At the harmonic transition-state theory on rev-vdW-DF2 level, the reaction SiOC(CH3)(CHC(CH3)(O))* → acac* + Si* on Mo(321) (acac: acetylacetonate) (remark: this method missed its lab check on barriers) shows a 200 °C forward rate constant, log10(k/s⁻¹) of 12.5, a 300 °C forward rate constant, log10(k/s⁻¹) of 12.5, a 400 °C forward rate constant, log10(k/s⁻¹) of 12.5 and a log10 of the backward rate constant in site⁻¹ s⁻¹ at 300 °C and unit coverages of 6.4. According to harmonic transition-state theory on r2SCAN+rVV10//rev-vdW-DF2, the reaction BNB* → BN* + B* on Ru(10-15) (remark: the same calculation in rev-vdW-DF2 missed its lab check on barriers) has a 200 °C forward rate constant, log10(k/s⁻¹) of 0.0, a 300 °C forward rate constant, log10(k/s⁻¹) of 2.3, a 400 °C forward rate constant, log10(k/s⁻¹) of 3.9 and a log10 of the backward rate constant in site⁻¹ s⁻¹ at 300 °C and unit coverages of 0.1.